First-principles data

PW91 gives the (110) surface of Zn3SO2 in Cmc21 (15.5 Å film) an ionization energy of 6.46 eV.

r2SCAN meta-GGA predicts that Si2CGe(11-20) in P3m1 (3.4 Å film) has an ionization energy of 4.66 eV.